When Zn/[Al]-LAU (0 Ge) is calculated with PBE-D4, the magnitude of the CO adsorption energy is 71.8 kJ/mol, the magnitude of the CO2 adsorption energy is 60.8 kJ/mol, the mass density is 1.98 g/cm^3 and the pore-limiting diameter (PLD) is 3.0 angstrom.